Computed values

We ran r2SCAN, from the optical spectrum on 4Hb-tantalum disulphide and found that its Drude plasma energy ħω_p is 3.53 eV.

We ran r2SCAN, from the optical spectrum on Ag3Ba in Pmma and found that its Drude plasma energy ħω_p is 4.14 eV.

When Hf3GaN2 in P63/mmc is calculated with r2SCAN+rVV10, from the optical spectrum, the Drude plasma energy ħω_p is 3.20 eV.

When GaHf4C2 in Cmcm is calculated with r2SCAN, from the optical spectrum, the Drude plasma energy ħω_p is 3.69 eV.

When GaIn2O4 in Fd-3m is calculated with r2SCAN, from the optical spectrum, the Drude plasma energy ħω_p is 3.59 eV.

We ran r2SCAN, from the optical spectrum on NbTeS4 in P-1 (wavelength: 633, thickness: 10) and found that its Drude plasma energy ħω_p is 3.36 eV.

When In2RhCa in Cmcm is calculated with r2SCAN, from the optical spectrum, the Drude plasma energy ħω_p is 4.74 eV.

When BaN4 in I4/mmm (wavelength: 532, thickness: 10) is calculated with PBEsol, from the optical spectrum, the Drude plasma energy ħω_p is 3.38 eV.

When Ta3TiSr4O12 in P4/mmm is calculated with r2SCAN, from the optical spectrum, the Drude plasma energy ħω_p is 4.23 eV.

When Sn3Li3Ge2 in P63/mcm is calculated with r2SCAN, from the optical spectrum, the Drude plasma energy ħω_p is 6.16 eV.

When Bi2PbBa4SbO12 in R-3 is calculated with r2SCAN, from the optical spectrum, the Drude plasma energy ħω_p is 2.18 eV.

We ran r2SCAN+rVV10, from the optical spectrum on TaBi6O12 in R-3 and found that its Drude plasma energy ħω_p is 1.50 eV.

When alpha-thorium disilicide is calculated with r2SCAN, from the optical spectrum, the Drude plasma energy ħω_p is 5.85 eV.

We ran r2SCAN, from the optical spectrum on AuCa in Cmcm and found that its Drude plasma energy ħω_p is 4.88 eV.

When W2Nb3Ti3O16 in C2 is calculated with r2SCAN, from the optical spectrum, the Drude plasma energy ħω_p is 1.85 eV.

We ran r2SCAN, from the optical spectrum on Nb3TiS8 in P2/m and found that its Drude plasma energy ħω_p is 2.82 eV.